Computed values

wurtzite AlN (P63mc), Ge on Al's site next to Y on Al's site, charge 0, spin 1/2, about C1 symmetry, nucleus: N with 3 Al at 1.87 to 1.92 Å and 1 Ge at 1.95 Å, 1.95 Å from the atom with the most spin by DFT-HSE06 (remark: this charge is never the stable one) → smallest-magnitude principal value of the ¹⁴N hyperfine tensor 57.2 MHz, principal component of A(¹⁴N) with the second-largest magnitude 57.3 MHz, ¹⁴N hyperfine A-tensor eigenvalue with the largest absolute value 74.0 MHz, core-polarization contribution to the ¹⁴N isotropic hyperfine coupling constant -4.56 MHz